First-principles data

At the PBE+D3(BJ) level, W2Mo2S5Se3 (Cm, No. 8) shows a shortest Mo–X distance (X in the first shell) of 2.406 Å and a d_max from Mo to its first coordination shell of 2.531 Å.
At the r²SCAN level, WMo3 (C2/m) shows a shortest Mo–X distance (X in the first shell) of 2.733 Å and a d_max from Mo to its first coordination shell of 2.741 Å.